HSE06 gives C replacing N (C_{N}) (site 4 of 5) in Ga5AlN5P [Cm] (20% C doping) (remark: doubtful) a theoretical largest spacing between adjacent energy levels near the Fermi level of 0.579 eV.
optB86b-vdW predicts that a two-dimensional (2D) nanosheet of WSeTe [Pmmn] (N = 2 layers) has a valence band maximum below the vacuum level of 5.00 eV.
PBEsol gives the (100) face of Cr8N [P42/mnm] (t_film = 12.4 Å) a density of states within about 0.2 eV of the Fermi energy of 1.006 states/eV per atom.
HSE06 gives a neutral vacant Cr site (Va_{Cr}) (site 1 of 3) in Ti3Cr3CN5 [P3m1] (48-atom cell, μi = μi(pure element)) (remark: not the ground state; doubtful: it includes the strain energy of another functional's geometry) an E_f of 4.74 eV.
SevenNet-0 (machine-learned potential) predicts that CeU3B3C5 [Pmm2] has a Debye temperature ΘD from the average sound velocity of 379.6 K.
PBEsol gives In substituting for Hg (site 1 of 2) in CuHg2GaS4 [I-4] (1 in 8) a theoretical occupied-unoccupied gap of 0.000 eV.
PBEsol predicts that the (100) face of Ag2CuPS4 [I-4] (t_film = 13.8 Å) has a surface formation energy of 0.43 J m-2.
PBEsol gives RbCeSe2 [R-3m] (remark: doubtful: the gap is so narrow that the bands may be crossed or inverted) a theoretical energy band gap of 0.02 eV.
PBEsol gives the (010) face of orthorhombic barium vanadium sulfide (t_film = 22.8 Å) an electron work function of 3.45 eV.
GAM predicts that Ba replacing Cs (Ba_{Cs}) (site 2 of 2) in Cs2GeSe4 [C2/m] (sublattice concentration 1/12) (remark: doubtful: it includes the strain energy of another functional's geometry) has a ΔE_sub of 0.01 eV.
PBEsol predicts that O replacing N (O_{N}) in Sr2RhAuN [P4/mmm] (sublattice concentration 1/6) has a density of states within about 0.4 eV of the Fermi energy of 0.385 states/eV per atom.
r²SCAN predicts that NbMoPt14 [P4/mmm] has a density of states within about 0.4 eV of the Fermi energy of 0.855 states/eV per atom.
PBEsol+DMFT predicts that a neutral Ti vacancy in a sheet of Ti2ZrMoSe8 (24-atom cell) has a largest screened d-shell local moment in the paramagnetic phase of 0.159 μB and a largest instantaneous d-electron local moment of 1.783 μB.
HSE06 predicts that Hg4Zn6SeSTe8 [Cm] has a theoretical energy band gap of 0.43 eV.
r²SCAN gives the (10-10) face of Sn2GeSi [P-3m1] (H-terminated 7.3 Å slab) an electron work function of 4.19 eV.
PET-OMat-S (machine-learned potential) predicts that Cu5AuSn2 [Amm2] has a ΔHf of -0.01 eV/atom.